1. free-standing (001) slab of tetragonal (P42/nmc) ZrO2 with 6 cation layers, indexed on a 3.6 × 3.6 × 5.2 Å cell, with 2 H2O taken up on each face per 26 Å² cell: LDA on r2SCAN+rVV10 geometries (remark: the same calculation in r2SCAN+rVV10 missed its lab check; the film left that phase as it relaxed, and what it became depends on the search) mean H2O uptake energy per molecule, relative to the adsorbate-free film (negative if downhill) -1.854 eV
2. free-standing (100) slab of tetragonal (P42/nmc) HfO2 with 8 cation layers, indexed on a 3.6 × 3.6 × 5.2 Å cell, with 1 HCl taken up on each face per 37 Å² cell: PBEsol on r2SCAN+rVV10 geometries (remark: not checked against measurements; rough, as the bare film leaves this phase) mean HCl uptake energy per molecule, relative to the adsorbate-free film (negative if downhill) -1.654 eV
3. freestanding Hf0.5Zr0.5O2 membrane with (011) faces and 12 cation layers, derived from the polar oIII polymorph (Pca2_1), polar axis c, Hf and Zr in alternate planes, with 1 × (F⁻ added on the positive face and O replaced by F on the negative face) per 37 Å² cell: r2SCAN+rVV10 (remark: not checked against measurements; rough, as the bare film leaves this phase) energy change relative to the clean slab per surface charge pair added, with HF uptake and H2O release (negative if favourable) -2.922 eV